RhAs2 (rhodium diarsenide) (P21/c), tin replacing arsenic, site 4e at 0.34 0.63 0.13, in the growth that favours it most; r²SCAN with HSE06 band edges; formation energy with Fermi level at valence band top (charge 0): 0.82 eV; formation energy with Fermi level at valence band top (charge -1): 0.83 eV
BaAgTeF (P4/nmm), tellurium on the fluorine site, in the growth that favours it most; r²SCAN+rVV10 with HSE06 band edges (remark: further charges may be stable); formation energy with Fermi level at valence band top (charge -1): 4.24 eV